Within PBEsol ΔSCF on r2SCAN+rVV10 geometries, a C atom (in C5H5F3O2; bonded to 2 C and O) of reacted trifluoroacetylacetone (enol) (turned into C6H8F3O2 (with CH3 from the slab, on Si)) on SiO$_2$(101) (α-cristobalite, OSiMe3: 2.4 nm⁻², OH: 2.4 nm⁻²) (at a coverage of 0.61/nm²) (remark: its lab check passed, but had no case like this; one of several forms of this termination; other products may be lower) is found to have a core-level C 1s binding energy (from the vacuum level of the adsorbate-free surface, calibrated to one measured line) of 291.33 eV. the elementary step SiHCl$_3$* → SiHCl$_2$* + Cl* on TaSi$_2$(10$\bar{1}$2) (Si termination) with CH$_3$ pre-adsorbed at 7.9 per nm² (slab cell with a surface area of 1.53 nm²) was studied in rev-vdW-DF2 (remark: not checked against measurements; the surface itself rearranges; the layer rearranges into a higher form than its reference, and a lower one may exist; an adsorbed state may be short-lived; the layer has a lower arrangement that the search missed), where its reaction energy (each species adsorbed separately) equals -0.32 eV. the gas-phase protolysis Rh(CH2CHCH2)3 + CH3SH → Rh(CH2CHCH2)2(CH3S) + CH3CHCH2 was studied in ωB97M-V//ωB97X-D3(BJ) (remark: this method missed its lab check on activation energies), where its activation enthalpy at 298 K (from separated reactants, singlet path) equals 28.6 kJ/mol. a freestanding (111)-oriented film of R3-phase HfO$_2$ (5 cation layers thick) (indexed on a 5.1 × 5.1 × 5.1 Å cell, with 2 × (O replaced by NH) on each face per 44 Å² cell, faces named by its polarization as cut) was studied in LDA on r2SCAN+rVV10 geometries (remark: not checked against measurements; the film left that phase as it relaxed, and what it became depends on the search), where its excess energy per surface area (mean of both faces, relative to the crystal and free NH3 and H2O at 0 K) equals 1.820 J/m² and its energy relative to the bulk monoclinic (P21/c) phase and free NH3 and H2O at 0 K equals 683.2 meV per cation. Within HSE, Si on Al's site next to interstitial H in rhombohedral LaAlO3 (R-3c) (in its lowest form at each charge) (remark: rough, as the host's stress is far from linear; it may have changed its form; not checked against measurements) is found to have a change in formation energy at +1% strain under uniaxial stress along [100] in the most favourable orientation (charge 0) of -185 meV. Fe on the Sc site ($\mathrm{Fe_{Sc}}$) in cubic scandia (Ia$\bar{3}$) (Wyckoff 8a site with 6 O neighbours, mean distance 2.12 Å, chemical potentials set to the elemental phases) was studied in HSE (remark: a hybrid suits this metal reservoir poorly; not checked against measurements), where its formation energy with Fermi level in mid gap equals 5.27 eV, its most stable charge with Fermi level in mid gap equals 0.00 e, its formation energy with Fermi level at valence band top (charge +3) equals 3.45 eV, its formation energy with Fermi level at valence band top (charge +2) equals 3.62 eV, its formation energy with Fermi level at valence band top (charge +1) equals 4.34 eV and its formation energy with Fermi level at valence band top (charge 0) equals 5.27 eV. An O atom (neighbours Zn at 1.93 Å (which has 5 O), Zn at 1.95 Å (4 O), Ga at 2.05 Å (5 O), In at 2.47 Å (4 O); 3.47 Å from the defect) at an O vacancy (charge 0; the missing O was bonded to 1 In, 1 Ga and 1 Zn; nearest metals Ga at 1.5 Å, In at 1.8 Å, Zn at 2.5 Å, Ga at 3.3 Å and Ga at 3.5 Å) in amorphous In-Ga-Zn-O (In:Ga:Zn = 1:4:1) was studied in LAK with a full core hole on r2SCAN geometries (remark: such values missed their lab check; a learned potential made the glass), where its shift of the onset of the O K-edge absorption (relative to the same atom without the defect) equals -0.42 eV and its shift of the centroid of the O K-edge absorption (relative to the same atom without the defect) equals 0.05 eV. Within RPBE-D3(0) on r2SCAN+rVV10 geometries, one Cl atom on free-standing monolayer 1H-WS$_2$ lacking two S atoms, one from each face and as near each other as possible (remark: r2SCAN+rVV10 missed the one such barrier measured; bonds of the sheet break open; partly strain, at r2SCAN+rVV10's lattice constant) is found to have an energy relative to the free atom (at the transition state for passing through) of 1.11 eV, an energy relative to ½ Cl2 (at the transition state for passing through) of 2.41 eV and an energy relative to an adatom on the pristine sheet (at the transition state for passing through) of 1.95 eV. Within B3LYP-D4/C-PCM, the second intermediate in the aqueous cleavage of the Si-O bond of Si-OH at a bridgehead of the cage Si(OSiH2O)3SiH (a cluster model of SiO2) by water (3 further explicit waters, in pure water, associative path; at this point: adduct) is found to have a Si-O distance (bond to the leaving group) of 1.707 Å. Within RPBE//rev-vdW-DF2, Zn(C$_2$H$_5$)$_2$* on (CH$_3$)$_3$CN-precovered Mo(110), 2.9 (CH$_3$)$_3$CN nm⁻² (slab cell with a surface area of 1.75 nm²) (remark: the same calculation in rev-vdW-DF2 missed its lab check on clean surfaces; an adsorbed state may be short-lived; only a state on top of the layer, and a chemisorbed one may have been missed; it may split as it lands) is found to have an adsorption energy (negative if bound) of 0.26 eV. the outward F diffusion step at the CoSi$_2$(110) surface terminated by Co and Si (4.9 F/nm² adlayer (4 per cell), initial state: weakest-bound atom at its most stable site up to 2.15 Å deep, final state: at its most stable surface site, others adsorbed throughout) was studied in rev-vdW-DF2 (remark: not checked against measurements; metastable, as a structure with a displaced host atom lies over 1 eV lower; not the effective barrier, as the route passes a lower minimum that would trap the atom), where its energy of the saddle point relative to the starting site (without zero-point energy) equals 0.47 eV. Within RPBE//r2SCAN+rVV10, the reaction H(g) + CH3* → CH2* + H2(g) (abstraction by a radical) at a surface Si atom on 4H-polytype SiC(0001) otherwise covered by H (H bonded to a neighbouring Si, A = 0.98 nm² per cell) (remark: not checked against measurements) is found to have an adsorption energy before reaction (negative if bound) of 0.08 eV, a reaction energy (from the separated reactants to the adsorbed products, before desorption) of -0.22 eV and a desorption energy of the gaseous product of -0.01 eV. Within PBEsol on r2SCAN+rVV10 geometries, a short-circuited Mo(110)/wurtzite Al$_{0.67}$Sc$_{0.33}$N(0001)/Mo(110) capacitor (8 cation planes thick, ordered alloy with zigzag chains of the rarer cation, bcc Mo strained to fit the film, abrupt single-domain model, with 1/3 H added for each outermost cation at its top interface, polarized away from the top interface) (remark: not checked against measurements) is found to have a shift of the top interface's electron barrier from the stoichiometric interface's of 0.03 eV. An ordered monolayer of the alcohol C8H18O (R-OH → RO* + ½ H2, R = octyl) on adsorbate-free Ir(111) surface (coverage 4.49 molecules nm⁻², 2 per surface cell) was studied in BEEF-vdW on rev-vdW-DF2 geometries (remark: not checked against measurements; a thicker slab probably binds a little more strongly), where its reaction energy per molecule (from the uncoated surface and the gas, negative if favourable) equals -0.19 eV. Within r²SCAN, a Ga atom (bonded to 5 O; 3.86 Å from the defect) at interstitial H (charge -1; as a hydroxyl; nearest metals In at 2.6 Å, In at 2.6 Å, Zn at 2.8 Å, In at 2.9 Å and Zn at 3.1 Å) in amorphous In-Ga-Zn-O (In:Ga:Zn = 2:1:2) (remark: not checked against measurements; a learned potential made the glass; it may ionize in a larger cell; metals trap two of the electrons, and in HSE06 such forms are almost never as stable as charge +1; without the cell's charged background, about 0.2 eV higher per unit of positive charge; with the core hole its sign may differ) is found to have an initial-state Ga 1s binding-energy shift (relative to its element's mean in the defect-free film) of 0.21 eV and an initial-state Ga 1s binding-energy shift (relative to the same atom without the defect) of -0.04 eV. Within DD-PBE0 on HSE06 geometries, an Al vacancy paired with Hf on the Al site ($\mathrm{V_{Al}}$–$\mathrm{Hf_{Al}}$) in alpha-aluminum oxide (R$\bar{3}$c) (charge -3, spin 1/2, about C1 symmetry, nucleus: Al with 6 O at 1.81 to 2.03 Å, 3.57 Å from the atom with the most spin) (remark: the sign means little, as η is near 1) is found to have a quadrupole coupling eQVzz/h of ²⁷Al of -4.86 MHz. the transition state of the gas-phase reaction Hf(MeCp)2(CH3)2 + cyclo[OSiH2OSiH2OSiH2] → Hf(OSiH2OSiH2OSiH2(cyclo[C(CH3)CHCHCHCH]))(MeCp)(CH3)2 (singlet path; second reactant: a molecular model of a siloxane ring of three Si; surface modeled: silica) was studied in ωB97X-D3(BJ) (remark: another of the model's groups binds in the highest saddle, which may lie too low), where its magnitude of the imaginary frequency equals 127 cm-1, its Hf-Si distance (additional bond between the two reactants) equals 2.99 Å, its Hf-Si Mayer bond order (additional bond between the two reactants) equals 0.20, its Hf-H distance (additional bond between the two reactants) equals 2.21 Å, its Hf-H Mayer bond order (additional bond between the two reactants) equals 0.23 and its total Hirshfeld charge on the first reactant's atoms equals 0.14 e. the aqueous-phase ligand exchange [Ce(C$_2$H$_3$O$_2$)$_2$(H$_2$O)$_6$]⁺ + C$_2$H$_3$O$_2$⁻ → [Ce(C$_2$H$_3$O$_2$)$_3$(H$_2$O)$_4$] + 2 H$_2$O (ligand, in any protonation state: acetate) was studied in PBE0-D3(BJ)/SMD//B3LYP-D4 with 12 explicit outer waters (remark: the same calculation in ωB97M-V/SMD missed its lab check; the method's mean absolute error on like measurements is 3.3 log units), where its log10 of the binding constant at 25 °C equals 0.4. Within HSE, N on Si's site near the interface of pseudomorphic Si0.75Ge0.25 on Si(001) (7.9 angstroms inside the Si$_{0.75}$Ge$_{0.25}$ from interface 1, at a site with 1 Ge and 3 Si bonds) (remark: one site in one model) is found to have a net spin moment (charge state 0) of 1 μB, a length of the N atom's shortest bond, to Si (charge state 0) of 1.837 Å, an intrinsic atomic orbital (IAO) charge of the N atom (charge state 0) of -0.95 e and a largest Hirshfeld spin of one atom, on Ge (charge state 0) of 0.44 μB. Within r²SCAN, a Zn atom (bonded to 4 O; to 5 O without the defect; 2.86 Å from the defect) at interstitial H (charge +1; as a hydroxyl; nearest metals Ga at 2.5 Å, Zn at 2.6 Å, Zn at 2.9 Å, Zn at 2.9 Å and Zn at 3.0 Å) in gallium zinc oxide (amorphous, 1 Ga per 5 Zn) (remark: not checked against measurements; a learned potential made the glass; without the cell's charged background, about 0.2 eV higher per unit of positive charge; with the core hole its sign may differ) is found to have an initial-state Zn 1s binding-energy shift (relative to its element's mean in the defect-free film) of 0.51 eV and an initial-state Zn 1s binding-energy shift (relative to the same atom without the defect) of 0.23 eV. Within r²SCAN, wurtzite AlN with Ca on 8.33% of the cation sites and Hf on 8.33% of the cation sites ((0001) film at -3% biaxial strain, one quasi-random Al40Ca4Hf4N48 cell, uniform polarization reversal through the layered hexagonal structure) (remark: not checked against measurements) is found to have a switching barrier of 586.4 meV per formula unit, an energy of the reversed state relative to the start, with the dopants left in place of 18.8 meV per formula unit and a spontaneous polarization (half the charge switched along c) of 138.2 μC/cm². Sc on Al's site next to interstitial N in wurtzite AlN (P63mc) (charge -3, Cs symmetry) was studied in HSE06 at r2SCAN's lattice, where its mean distance from N to 3 Al neighbours (for the defect's N, 72-site cell, one k-point) equals 1.945 Å. The reaction Si-N + HCl → Si-Cl + H-N of one molecule with one Si-N bond in Si$_4$O$_5$N$_2$ glass (one representative 1.73 Å bond, attacked Si coordinated by 2 O and 2 N, leaving N by 3 Si at 123° and 125° to that bond) was studied in r2SCAN+rVV10 (remark: a learned potential made the glass; the attacked bond doesn't fully break), where its zero-point correction to the reaction energy (from the free gas and the empty glass) equals 0.17 eV. Within r²SCAN, a native N interstitial paired with P on the N site ($\mathrm{N_{i}}$–$\mathrm{P_{N}}$) in gallium nitride (charge +1, C1 symmetry, local vibrational mode: the 5th highest of 6 found about its light atoms, in a phonon gap) is found to have a share of the mode's kinetic energy (on an N 1.74 Å from the defect's P) of 0.47, a share of the mode's kinetic energy (on an N 1.78 Å from the defect's P) of 0.19, a share of the mode's kinetic energy (on the defect's N) of 0.07, a share of the mode's kinetic energy (on the defect's P) of 0.04, a share of the mode's kinetic energy (on a Ga 1.93 Å from the defect's N) of 0.04 and a share of the mode's kinetic energy (on a Ga 2.53 Å from the defect's P) of 0.03. Within r2SCAN ΔSCF on r2SCAN+rVV10 geometries, an F atom (bonded to Si of the surface; one of 3 alike) of reacted ClF3 (split into Cl (on Si) and 3 × F (on Si)) on hydrogen-passivated Si(100)-2×1 surface with a single H on every dimer atom (at a coverage of 0.85/nm²) (remark: not checked against measurements; other products may be lower) is found to have a core-level F 1s binding-energy shift (relative to F bonded to Cl in gaseous ClF3, a mean over 3 such atoms) of -2.44 eV, an initial-state part of the F 1s shift (relative to F bonded to Cl in gaseous ClF3, a mean over 3 such atoms) of -1.27 eV and a final-state (screening) part of the F 1s shift (relative to F bonded to Cl in gaseous ClF3, a mean over 3 such atoms) of -1.17 eV. Rh on the In site ($\mathrm{Rh_{In}}$) in InAl$_3$P$_4$ (P$\bar{4}$3m) (atomically ordered alloy) was studied in HSE (remark: less sure for a partly filled d or f shell; the host's gap may be too narrow), where its transition level above valence band (+1/0) equals 0.78 eV, its transition level below conduction band (+1/0) equals 1.63 eV, its transition level above valence band (0/-1) equals 1.18 eV and its transition level below conduction band (0/-1) equals 1.22 eV. Within optB88-vdW on rev-vdW-DF2 geometries, an ordered monolayer of the phosphonic acid C18H39O3P (R-PO(OH)2 → RPO3H* + H*, R = octadecyl, H* on a surface anion) on bare RuO2(110) (5.1 molecules per nm², 2 per cell) (remark: this kind of calculation missed its lab check; r2SCAN+rVV10's magnetism here may be an artefact; such changes were mostly too negative; noisy by about 0.05 eV; not every molecule is bonded to the surface; protons moved, so the layer isn't quite the equation's product; without spin, though the layer may be magnetic) is found to have a change in work function on coating of -0.81 eV. Within r²SCAN, Mg substituting for Al at the Σ5 (310)[001] symmetric tilt grain boundary in RhAl with the CsCl structure (site of lowest segregation energy, one solute atom per 0.84 nm²) is found to have a shortest Mg-Rh distance from the solute of 2.76 Å, a shortest Mg-Al distance from the solute of 2.99 Å and a Voronoi volume of the Mg solute of 16.3 Å³. One HF molecule in As$_2$Se$_3$ glass (at rest in the deepest energy well of a single cell, centered 2.96 Å from the closest atom of the undisturbed matrix, with a closest contact of 2.20 Å between H and Se) was studied in r2SCAN+rVV10 (remark: a learned potential made the glass), where its harmonic wavenumber of the guest with the glass held still (highest mode) equals 3290 cm-1, its harmonic wavenumber of the guest with the glass held still (2nd highest mode) equals 620 cm-1, its harmonic wavenumber of the guest with the glass held still (3rd highest mode) equals 590 cm-1, its harmonic wavenumber of the guest with the glass held still (4th highest mode) equals 180 cm-1, its harmonic wavenumber of the guest with the glass held still (5th highest mode) equals 80 cm-1 and its harmonic wavenumber of the guest with the glass held still (6th highest mode) equals 60 cm-1. Within ωB97X-D3(BJ), the product complex of the gas-phase protolysis Rh(MeCp)(chd) + N2H4 → Rh(NH2NH)(chd) + MeCpH (singlet; MeCpH: 1-methylcyclopentadiene, chd: 1,3-cyclohexadiene) is found to have an entropy at 298 K and 1 bar relative to the separated reactants of -182.6 J/(mol K) and a total Hirshfeld charge on the first reactant's atoms of 0.02 e. Within RPBE, Rh-site Cu at the coincidence interface of RhAl(110) on O-terminated α-quartz SiO$_2$(0001) (area per solute 1.25 nm², supercell with 10:6 surface cells, rotation angle 0°, in-plane strains in SiO$_2$ of 0.9% and -1.1%) (remark: not checked against measurements; an idealized interface, with no sites tried inside the SiO2; the partner has distorted) is found to have a segregation energy from a substitutional site in bulk RhAl (negative if bound) (most stable site) of -2.65 eV. Within rev-vdW-DF2, atomic C on mixed-terminated (Al/Co) CoAl(110) precovered with 6.6 Al(CH$_3$) species per nm² (slab cell with a surface area of 0.91 nm²) is found to have a shortest bond from adsorbate C to surface Co of 1.74 Å and a shortest bond from adsorbate C to surface Al of 2.06 Å.